Calculated properties

Q: What does DFT-HSE06 give for LaYSbBi (R3m) (-1% uniaxial strain along [11-20])?
A: The average DOS within approximately ±0.2 eV of the Fermi level is 0.098 states/eV per atom, the strain energy Es is 0.786 meV/atom and the σ_uniaxial (tensile > 0) is -0.728 GPa.

Q: What does r2SCAN+SOC give for ordered SrHgIn0.5Ga2.5 (C2, No. 5)?
A: The average DOS within approximately ±0.2 eV of the Fermi level is 0.282 states/eV per atom.